NbVS6 [No. 2]; rev-vdW-DF2; energy of mixing from NbS3 and VS3 in the P-1 structure: -1.060 meV/atom